Calculated properties

- CoNi$_3$O$_6$ in R3, no. 146: r²SCAN calculated band gap 0.00 eV
- Al$_3$In$_3$SiS$_8$ in P222, no. 16: HSE calculated band gap 1.03 eV
- NaH2S3 in P1: HSE calculated band gap 3.39 eV
- Tl6Ti2O7 in R-3: HSE calculated band gap 2.83 eV
- Rb$_2$Cr$_2$O$_7$ (rubidium dichromate) in C2/c, no. 15: HSE calculated band gap 4.32 eV
- Ba2InNbO6 in Fm-3m: evGW0 calculated band gap 5.75 eV
- Zr$_2$O$_9$As$_2$ in Cmce, no. 64: DD-r2SCANH with spin-orbit coupling calculated band gap 7.70 eV
- Sn$_6$AlBiO$_{16}$ in C2/m, no. 12: HSE calculated band gap 1.58 eV
- TiO(SeO3) in Pnma: HSE calculated band gap 3.55 eV
- LaSr$_3$AsTe$_2$Se in R3m, no. 160: G0W0 with spin-orbit coupling calculated band gap 2.06 eV
- GaBrCl$_2$ in Fddd, no. 70: r2SCAN+rVV10 calculated band gap 3.36 eV
- CoNi$_2$CuTe$_8$ in P-3m1, no. 164: r2SCAN+rVV10 calculated band gap 0.00 eV
- BaSi$_2$O$_2$N$_2$ in P2$_1$/c, no. 14: HSE calculated band gap 5.36 eV [measured: BaSi2O2N2 (phase not stated): band gap = 6.6 eV]
- InCl (indium(I) chloride) in Cmcm, no. 63: HSE06+D3 calculated band gap 1.39 eV
- Ti$_3$GaO$_8$ in P-1, no. 2: r2SCAN+U calculated band gap 0.52 eV
- ErTa7O19 in P-6c2: DD-r2SCANH (remark: 4f levels left out) calculated band gap 5.47 eV